Computed values

* Mg8PbBi6 [R-3]: r²SCAN+rVV10 occupied Bi 6p band center relative to the valence band maximum -2.25 eV
* GeKSe3Tl [C2/m]: r²SCAN+rVV10 occupied Ge 4s band center relative to the valence band maximum -9.36 eV, number of 4p electrons per germanium atom in filled states 2.3, number of 4p electrons per selenium atom in filled states 4.6, occupied Se 4p band center relative to the valence band maximum -1.89 eV